DFT results

one Li atom on free-standing graphene with a single C vacancy, at 6% biaxial tension (at the transition state for passing through) was studied in r2SCAN+rVV10, where its distance of the atom from the monolayer mid-plane equals 0.00 Å, its Bader effective charge of Li, positive for electron loss equals 0.84 e, its site-projected moment of Li (Hirshfeld scheme) equals 0.15 μB, its net spin moment equals 3 μB, its minimum Li–C distance equals 1.85 Å and its distortion energy of the sheet equals 0.33 eV.

single Ta adatom on a free-standing pristine 1H-TaS2 monolayer (where it lands) was studied in rev-vdW-DF2 (remark: the same calculation in r2SCAN+rVV10 missed its lab check), where its distance of the atom from the monolayer mid-plane equals 2.19 Å.

Within r2SCAN+rVV10, free-standing defect-free H-phase MoS2 monolayer with one Pt adatom, at 4% biaxial tensile strain (at the transition state for passing through) is found to have a distance of the atom from the monolayer mid-plane of 1.32 Å, a Bader effective charge of Pt, positive for electron loss of -0.13 e, a site-projected moment of Pt (Hirshfeld scheme) of 0.08 μB, a net spin moment of 2 μB, a minimum Pt–S distance of 2.25 Å and a minimum Pt–Mo distance of 2.50 Å.

Cu adatom on a free-standing 1H-WSe2 monolayer with two neighbouring V_Se2 column vacancies, top and bottom Se missing in each (at the transition state for passing through) was studied in r2SCAN+rVV10, where its distance of the atom from the monolayer mid-plane equals 0.00 Å, its Bader effective charge of Cu, positive for electron loss equals -0.19 e, its site-projected moment of Cu (Hirshfeld scheme) equals 0.13 μB, its net spin moment equals 1 μB, its minimum Cu–W distance equals 2.44 Å and its distortion energy of the sheet equals 2.61 eV.

Within r2SCAN+rVV10, one copper atom on free-standing monolayer 1H-MoTe2 with one molybdenum vacancy (where it lands) (remark: this method missed its lab check) is found to have a distance of the atom from the monolayer mid-plane of 0.00 Å.

Within r2SCAN+rVV10, one Mg atom on free-standing pristine monolayer 1H-MoSe2 (where it lands) (remark: this method missed its lab check) is found to have a distance of the atom from the monolayer mid-plane of 3.79 Å.

Within r2SCAN+rVV10, free-standing defect-free H-phase MoS2 monolayer with one Ir adatom, at 2% biaxial tensile strain (where it lands) (remark: this method missed its lab check) is found to have a distance of the atom from the monolayer mid-plane of 2.62 Å.

isolated Mn atom on substrate-free 1T-HfSe2 single layer with a cross-layer Se vacancy pair on nearest-neighbour top and bottom sites (where it lands) was studied in r2SCAN+rVV10 (remark: this method missed its lab check), where its distance of the atom from the monolayer mid-plane equals 1.62 Å.

Within r2SCAN+rVV10, one Mn atom on a perfect, vacancy-free 1T-SnS2 ML sheet (freestanding) (at the transition state for passing through) is found to have a distance of the atom from the monolayer mid-plane of 0.12 Å, a Bader effective charge of Mn, positive for electron loss of 0.85 e, a site-projected moment of Mn (Hirshfeld scheme) of 3.53 μB, a net spin moment of 3 μB, a minimum Mn–S distance of 2.19 Å and a minimum Mn–Sn distance of 2.52 Å.

Within r2SCAN+rVV10, single Ru atom on freestanding pristine monolayer GaS (where it lands) (remark: this method missed its lab check) is found to have a distance of the atom from the monolayer mid-plane of 3.85 Å.

one Co atom on free-standing graphene with a six-atom hole (one ring) (where it lands) was studied in r2SCAN+rVV10 (remark: this method missed its lab check), where its distance of the atom from the monolayer mid-plane equals 0.00 Å.

one Al atom on free-standing monolayer h-BN with a single B vacancy whose 3 rim atoms are replaced by O (at the transition state for passing through) was studied in r2SCAN+rVV10, where its distance of the atom from the monolayer mid-plane equals 0.18 Å, its Bader effective charge of Al, positive for electron loss equals 2.09 e, its site-projected moment of Al (Hirshfeld scheme) equals 0.34 μB, its net spin moment equals 1 μB, its minimum Al–O distance equals 1.79 Å and its minimum Al–B distance equals 1.99 Å.

isolated Cr atom on substrate-free 1T-PtS2 single layer with a cross-layer S vacancy pair on nearest-neighbour top and bottom sites (at the transition state for passing through) was studied in r2SCAN+rVV10 (remark: the highest hop lies on one face, not in the crossing), where its distance of the atom from the monolayer mid-plane equals 1.60 Å, its Bader effective charge of Cr, positive for electron loss equals 1.00 e, its site-projected moment of Cr (Hirshfeld scheme) equals 4.07 μB, its net spin moment equals 4 μB, its minimum Cr–Pt distance equals 2.44 Å and its distortion energy of the sheet equals 1.05 eV.

Within r2SCAN+rVV10, one Pd atom on free-standing monolayer h-BN with a single B vacancy, at 4% biaxial tension (where it lands) (remark: this method missed its lab check) is found to have a distance of the atom from the monolayer mid-plane of 0.96 Å.

Within r2SCAN+rVV10, one Sc atom on free-standing graphene with a four-atom hole (one C and its three neighbours) whose 6 rim atoms each carry one H (at the transition state for passing through) is found to have a distance of the atom from the monolayer mid-plane of 0.01 Å, a Bader effective charge of Sc, positive for electron loss of 1.39 e, a site-projected moment of Sc (Hirshfeld scheme) of 0.78 μB, a net spin moment of 1 μB, a minimum Sc–H distance of 2.13 Å and a minimum Sc–C distance of 2.23 Å.

Within r2SCAN+rVV10, one Sc atom on a perfect, vacancy-free 1T-TiS2 ML sheet (freestanding) (at the transition state for passing through) is found to have a distance of the atom from the monolayer mid-plane of 0.00 Å, a Bader effective charge of Sc, positive for electron loss of 1.62 e, a minimum Sc–S distance of 2.47 Å, a minimum Sc–Ti distance of 2.62 Å and a distortion energy of the sheet of 4.56 eV.

Within r2SCAN+rVV10, a single Pt adatom on freestanding graphene with one C vacancy, lattice expanded 4% in both in-plane directions (at the transition state for passing through) is found to have a distance of the atom from the monolayer mid-plane of 0.00 Å, a Bader effective charge of Pt, positive for electron loss of 0.34 e, a site-projected moment of Pt (Hirshfeld scheme) of 0.00 μB, a net spin moment of 0 μB, a minimum Pt–C distance of 1.83 Å and a distortion energy of the sheet of 0.74 eV.

Within r2SCAN+rVV10, a single Y adatom on suspended graphene with a six-atom vacancy formed by removing one hexagonal ring (where it lands) (remark: this method missed its lab check) is found to have a distance of the atom from the monolayer mid-plane of 0.00 Å.

Within r2SCAN+rVV10, one W atom on free-standing graphene with a Stone-Wales defect (at the transition state for passing through) is found to have a distance of the atom from the monolayer mid-plane of 0.12 Å, a Bader effective charge of W, positive for electron loss of 1.71 e, a site-projected moment of W (Hirshfeld scheme) of 0.87 μB, a net spin moment of 2 μB, a minimum W–C distance of 1.94 Å and a distortion energy of the sheet of 9.05 eV.

one Zn atom on a perfect, vacancy-free 1T-HfSe2 ML sheet (freestanding) (where it lands) was studied in r2SCAN+rVV10 (remark: this method missed its lab check), where its distance of the atom from the monolayer mid-plane equals 4.04 Å.

one Re atom on a perfect, vacancy-free 1T-PtS2 ML sheet (freestanding) (where it lands) was studied in r2SCAN+rVV10 (remark: this method missed its lab check), where its distance of the atom from the monolayer mid-plane equals 0.40 Å.

one Sn atom on free-standing graphene with a six-atom hole (one ring) whose 6 rim atoms are replaced by N (where it lands) was studied in r2SCAN+rVV10 (remark: this method missed its lab check), where its distance of the atom from the monolayer mid-plane equals 0.00 Å.

one Au atom on free-standing pristine monolayer 1H-WSe2 (at the transition state for passing through) was studied in r2SCAN+rVV10, where its distance of the atom from the monolayer mid-plane equals 0.00 Å, its Bader effective charge of Au, positive for electron loss equals -0.27 e, its site-projected moment of Au (Hirshfeld scheme) equals 0.03 μB, its net spin moment equals 1 μB, its minimum Au–Se distance equals 2.53 Å and its minimum Au–W distance equals 2.54 Å.

single Ru atom on freestanding 1H-phase MoSe2 monolayer with two Se vacancies on opposite faces at nearest sites (where it lands) was studied in r2SCAN+rVV10 (remark: this method missed its lab check), where its distance of the atom from the monolayer mid-plane equals 1.91 Å.

Within r2SCAN+rVV10, Co adatom on free-standing single-layer hexagonal BN with a four-atom vacancy (one N plus its three nearest neighbours) whose 6 rim atoms are singly H-terminated (at the transition state for passing through) is found to have a distance of the atom from the monolayer mid-plane of 0.10 Å, a Bader effective charge of Co, positive for electron loss of 0.15 e, a site-projected moment of Co (Hirshfeld scheme) of 2.46 μB, a net spin moment of 3 μB, a minimum Co–N distance of 2.05 Å and a distortion energy of the sheet of 0.69 eV.

lone Ta adatom on a suspended 1H-MoS2 sheet, one layer thick, with a 21.8° tilt boundary of pentagons and heptagons with Mo-Mo bonds (at the transition state for passing through) was studied in r2SCAN+rVV10, where its distance of the atom from the monolayer mid-plane equals 0.37 Å, its Bader effective charge of Ta, positive for electron loss equals 1.48 e, its site-projected moment of Ta (Hirshfeld scheme) equals 0.04 μB, its net spin moment equals 1 μB, its minimum Ta–S distance equals 2.40 Å and its minimum Ta–Mo distance equals 2.57 Å.

Within r2SCAN+rVV10, single In adatom on a free-standing pristine 1H-WSe2 monolayer (at the transition state for passing through) is found to have a distance of the atom from the monolayer mid-plane of 1.15 Å, a Bader effective charge of In, positive for electron loss of 0.75 e, a site-projected moment of In (Hirshfeld scheme) of 0.08 μB, a net spin moment of 1 μB, a minimum In–Se distance of 2.39 Å and a minimum In–W distance of 2.61 Å.

one In atom on free-standing pristine monolayer 1T-PtSe2 (where it lands) was studied in r2SCAN+rVV10 (remark: this method missed its lab check), where its distance of the atom from the monolayer mid-plane equals 3.37 Å.

Within r2SCAN+rVV10, single Pt adatom on a free-standing pristine 1H-WSe2 monolayer (at the transition state for passing through) is found to have a distance of the atom from the monolayer mid-plane of 0.30 Å, a Bader effective charge of Pt, positive for electron loss of -0.33 e, a site-projected moment of Pt (Hirshfeld scheme) of 0.00 μB, a net spin moment of 0 μB, a minimum Pt–Se distance of 2.42 Å and a minimum Pt–W distance of 2.48 Å.

Within r2SCAN+rVV10, one Ni adatom on 4% biaxially tensile-strained free-standing monolayer 1H-MoS2 with two S vacancies, one on each face, as near as they can be (at the transition state for passing through) is found to have a distance of the atom from the monolayer mid-plane of 0.97 Å, a Bader effective charge of Ni, positive for electron loss of -0.37 e, a site-projected moment of Ni (Hirshfeld scheme) of 0.55 μB, a net spin moment of 2 μB, a minimum Ni–Mo distance of 2.33 Å and a distortion energy of the sheet of 0.87 eV.

Within r2SCAN+rVV10, single Hf atom on freestanding pristine monolayer InSe (at the transition state for passing through) is found to have a distance of the atom from the monolayer mid-plane of 0.00 Å, a Bader effective charge of Hf, positive for electron loss of 1.46 e, a site-projected moment of Hf (Hirshfeld scheme) of 0.00 μB, a net spin moment of 0 μB, a minimum Hf–Se distance of 2.68 Å and a minimum Hf–In distance of 2.82 Å.

Within r2SCAN+rVV10, single Au atom on suspended pristine graphene, 4% biaxial tension applied (at the transition state for passing through) is found to have a distance of the atom from the monolayer mid-plane of 0.61 Å, a Bader effective charge of Au, positive for electron loss of 0.46 e, a site-projected moment of Au (Hirshfeld scheme) of 0.10 μB, a net spin moment of 1 μB, a minimum Au–C distance of 2.01 Å and a distortion energy of the sheet of 12.74 eV.